Simulation summary

Task: estimate the r2SCAN+rVV10 result for the reaction Te-O + NH3 → Te-NH2 + H-O of one molecule with one Te-O bond in TeO₂ with an amorphous structure (lowest of all such bonds tested) (remark: this method missed its lab check on reaction energies; a learned potential made the glass).
Answer: E(product) − E(empty glass) − E(free molecule) -0.10 eV

Q: What does r2SCAN+rVV10//rev-vdW-DF2 give for the reaction NH* + O* → OH* + N* on Sc/Si-terminated ScSi(010) (axes c < a < b) (remark: not checked against measurements)?
A: The energy of reaction with all species adsorbed separately is 0.09 eV.

Q: What does RPBE//rev-vdW-DF2 give for SiH₄* dissociation to SiH₃* + H* on the (100) face of Ni-terminated δ-Ni₂Si, axes chosen so that b < a < c, carrying 13.4 Si per nm² (cell cross-section 1.05 nm^2) (remark: not checked against measurements; the surface itself rearranges)?
A: The energy of reaction with all species adsorbed separately is -1.34 eV.

Q: What does optB88-vdW//rev-vdW-DF2 give for the reaction Ir(Cp)* + H* → Ir* + CpH* on Ir(100) (remark: this method puts whole depositions too far uphill)?
A: The energy of reaction with all species adsorbed separately is 0.53 eV.

Q: What does ωB97M-V//r2SCAN+rVV10 give for the ligand transfer F* + SiBr4 → Br* + SiFBr3, which hands Br to a top Mg atom (originally bonded to 5 F) on MgF₂(110) (1.58 nm^2 surface supercell) (remark: not checked against measurements; the ligand ends on another atom)?
A: The reaction energy from the separated reactants to the separated products is -0.18 eV and the E_des of the gaseous product is 0.46 eV.

Task: estimate the optB88-vdW//rev-vdW-DF2 result for the fragmentation of surface-bound Ti(cyclo[CCHCHCHCH]) into Ti and cyclo[CCHCHCHCH] adsorbates on the (0001) face of Ti₅Si₃ (Si/Ti-terminated) (remark: this method puts whole depositions too far uphill; the program warned about an electronic state).
Answer: energy of reaction with all species adsorbed separately 0.36 eV

Q: What does RPBE//rev-vdW-DF2 give for Cl abstraction by adsorbed Al(CH₃CH(CH₂)CH₃)3 from CuCl* to form Al(CH₃CH(CH₂)CH₃)3Cl* and Cu* over θ phase CuAl₂(101) terminated by Al and Cu (remark: this method puts whole depositions too far uphill)?
A: The energy of reaction with all species adsorbed separately is -0.20 eV.

Q: What does RPBE//r2SCAN+rVV10 give for the etch step (*Si)2SiF2 + Cl(g) → (*Si)SiClF2 + *Si• (Cl• breaking the Si-Si back bond; once the site has reacted with 1 F2) on silicon (100)-(2×1) with a single fluorine on each dimer atom (1.18 nm^2 surface supercell) (remark: not checked against measurements; the path was followed in a higher electronic state; without the halogen atom's spin-orbit coupling)?
A: The reaction energy from the separated reactants to the product is -1.56 eV.

Q: What does rev-vdW-DF2 give for cyclo[C(O)CCH₂CHCHCCHCH]_ads → cyclo[C(O)CCHCHCHCCHCH]_ads + H_ads at the rhodium (100) surface (remark: not checked against measurements)?
A: The energy of reaction with all species adsorbed separately is -0.05 eV.

Task: estimate the rev-vdW-DF2 result for the reaction CH2CN* → CHCN* + H* on Al/Ru-terminated RuAl(110) (remark: not checked against measurements).
Answer: energy of reaction with all species adsorbed separately 0.22 eV

Task: estimate the optB88-vdW//rev-vdW-DF2 result for the reaction Al(CH3CH(CH2)CH3)Br2* → Al(CH3CH(CH2)CH3)Br* + Br* on Al-terminated D023-ZrAl3(110) (remark: this method puts whole depositions too far uphill).
Answer: energy of reaction with all species adsorbed separately -0.07 eV

Task: estimate the r2SCAN+rVV10//rev-vdW-DF2 result for the surface reaction CH₂CHCH_ads → CHCHCH_ads + H_ads on single-crystal Pt(111) (remark: not checked against measurements).
Answer: energy of reaction with all species adsorbed separately -0.01 eV

Task: estimate the RPBE//rev-vdW-DF2 result for the reaction Ru(Me-amd)2* + O* → Ru(CH3NC(CH3)NCH2)(Me-amd)* + OH* on Ru(10-15) (Me-amd: N,N'-dimethylacetamidinate) (remark: this method puts whole depositions too far uphill).
Answer: energy of reaction with all species adsorbed separately 0.12 eV

Task: estimate the PBE0-D3(BJ) on r2SCAN+rVV10 geometries result for the reaction Si-OH + H2S → Si-SH + H2O of one molecule with one Si-OH bond in a-SiO₂ with OH:Si = 1:6 (Si₃₆O₇₅H₆ cell) (lowest of all such bonds tested) (remark: the same calculation in r2SCAN+rVV10 missed its lab check on reaction energies; the glass is a bond-switching model).
Answer: energy change on reaction (starting from the free gas and the empty glass, by-product lost to the gas phase, negative if energetically favoured) 0.40 eV

Q: What does optB88-vdW//rev-vdW-DF2 give for CHCHC* → CHC* + CH* on the Mo/Si-terminated tetragonal MoSi₂(110) surface (remark: not checked against measurements)?
A: The energy of reaction with all species adsorbed separately is 0.31 eV.

Q: What does r2SCAN+rVV10 give for the etch step *TaF3 + *F → TaF4(g) (the Ta is an adatom, and takes F from the terrace) on Ta(110) with 0.8 F per nm² on its terrace (1.23 nm² cell) (remark: not checked against measurements; its electronic state is in doubt; the open-shell product is less sure)?
A: The reaction energy to the separated products is 3.65 eV.

Task: estimate the PBE0-D3(BJ) on r2SCAN+rVV10 geometries result for the reaction La-O + HBr → La-Br + H-O of one molecule with one La-O bond in La₂Si₂O₇ with an amorphous structure (one 2.4 Å bond, chosen for its low-lying saddle point, between the attacked La (bonded to 9 O) and the leaving O (bonded to 1 Si and 2 La, at 103° and 134° to the bond)) (remark: the same calculation in r2SCAN+rVV10 missed its lab check on reaction energies; a learned potential made the glass; other bonds change too; the search is unsure in glasses with a metal; the molecule falls apart with no barrier; the attacked bond doesn't fully break).
Answer: E(product) − E(empty glass) − E(free molecule) -1.69 eV

Q: What does r2SCAN on r2SCAN+rVV10 geometries give for the reaction As-Se + HF → As-F + H-Se of one molecule with one As-Se bond in As₂Se₃ with an amorphous structure (at a typical As–Se–As linkage of 106°, breaking bond 2.4 Å, target As bonded to 3 Se, leaving Se to 2 As) (remark: the same calculation in r2SCAN+rVV10 missed its lab check on reaction energies; a learned potential made the glass)?
A: The E(product) − E(empty glass) − E(free molecule) is 0.53 eV.

Q: What does r2SCAN+rVV10//rev-vdW-DF2 give for the reaction Al(acac)Cl2* → Al(acac)Cl* + Cl* on Al-terminated Ni2Al3(10-11) (acac: acetylacetonate) (remark: this method puts whole depositions too far uphill)?
A: The energy of reaction with all species adsorbed separately is -0.18 eV.

Q: What does r2SCAN+rVV10//rev-vdW-DF2 give for the reaction NiCp2* + H* → Ni(Cp)* + CpH* on Ni/Si-terminated NiSi(010) (axes b < a < c) (remark: this method puts whole depositions too far uphill)?
A: The energy of reaction with all species adsorbed separately is -2.89 eV.

Q: What does PBE0-D3(BJ) on r2SCAN+rVV10 geometries give for the reaction Si-O + H2O → Si-OH + H-O of one molecule with one Si-O bond in TiSi₂O₆ with an amorphous structure (lowest of all such bonds tested) (remark: the same calculation in r2SCAN+rVV10 missed its lab check on reaction energies; a learned potential made the glass; the search is unsure in glasses with a metal)?
A: The E(product) − E(empty glass) − E(free molecule) is -1.14 eV.

Q: What does RPBE//rev-vdW-DF2 give for the reaction CH3CH* → CH2CH* + H* on Al-terminated NiAl(100) (remark: not checked against measurements)?
A: The energy of reaction with all species adsorbed separately is 0.06 eV.

Q: What does RPBE//rev-vdW-DF2 give for the step CH₂N* → HCN* + H* on Si-precovered CsCl-type RuSi(110) (Ru/Si termination, 14.4 Si nm⁻²) (cell cross-section 0.97 nm^2) (remark: not checked against measurements; the surface itself rearranges)?
A: The energy of reaction with all species adsorbed separately is 0.79 eV.

Q: What does HSE06-D3(BJ)//r2SCAN+rVV10 give for the ligand transfer O* + Hhfac → O-H* + hfac*, which hands hfac to a top La atom (originally bonded to 6 O) on clean hexagonal La₂O₃(0001) surface (1.20 nm^2 surface supercell) (remark: not checked against measurements)?
A: The reaction energy from the separated reactants to the product is -2.42 eV.

Q: What does r2SCAN+rVV10//rev-vdW-DF2 give for the reaction Ta(HN(CH3)2)(N(CH3)2)4(NH2)* → Ta(N(CH3)2)4(NH2)* + HN(CH3)2* on N-terminated ε-TaN(10-11) (remark: this method puts whole depositions too far uphill)?
A: The energy of reaction with all species adsorbed separately is -3.02 eV.

Task: estimate the rev-vdW-DF2 result for the surface reaction CHCHCHCHC* → CHCHC* + C₂H₂* on C54 TiSi₂(131) (Si/Ti termination, a < b < c setting) (remark: not checked against measurements).
Answer: energy of reaction with all species adsorbed separately -0.04 eV

Task: estimate the RPBE//rev-vdW-DF2 result for the reaction SiH2I2* → SiHI2* + H* on Si-terminated MnP-type RhSi(011) (axes b < a < c) precovered with 4.4 PF3 per nm² (cell cross-section 1.58 nm^2) (remark: not checked against measurements).
Answer: energy of reaction with all species adsorbed separately 1.21 eV

Q: What does rev-vdW-DF2//r2SCAN+rVV10 give for the reaction AlMe2* → AlMe* + Me* (further dissociation; following AlMe3 → AlMe2* + Me*; the grafted Al is bonded to one N of the surface) on bare TiN(100) surface (periodic surface cell, 1.16 nm²) (remark: not checked against measurements; its electronic state is in doubt)?
A: The ΔE_rxn is 0.91 eV.

Q: What does r2SCAN+rVV10//rev-vdW-DF2 give for CH₃CH₂I* → CH₂CH₂I* + H* on Mo(110) precovered with 2.9 (CH₃)₃CN/nm² (cell cross-section 1.75 nm^2) (remark: not checked against measurements; an adsorbed state may be short-lived)?
A: The energy of reaction with all species adsorbed separately is -0.27 eV.

Q: What does r2SCAN+rVV10//rev-vdW-DF2 give for Co(CH₃C(O)CHC(CH₂)O)(acac)2(ads) → Co(acac)2(ads) + CH₃C(O)CHC(CH₂)O(ads) on Co(0001) (acac: acetylacetonate) (remark: this method puts whole depositions too far uphill; its magnetic state may differ from rev-vdW-DF2's)?
A: The energy of reaction with all species adsorbed separately is 0.22 eV.

Q: What does rev-vdW-DF2 give for HI* → H* + I*, Al₃Sc(111), Al/Sc-terminated, 6.0 I·nm⁻² pre-adsorbed (cell cross-section 1.16 nm^2) (remark: not checked against measurements)?
A: The energy of reaction with all species adsorbed separately is -1.23 eV.

Task: estimate the HSE06-D3(BJ)//r2SCAN+rVV10 result for the ligand transfer F* + NbCl5 → Cl* + NbFCl4, which hands Cl to a top Ga atom (originally bonded to 5 F) on fivefold site on the (011̄2) surface of GaF₃ (2.01 nm^2 surface supercell) (remark: not checked against measurements; the ligand ends on another atom).
Answer: reaction energy from the most strongly bound state found to the separated products 1.76 eV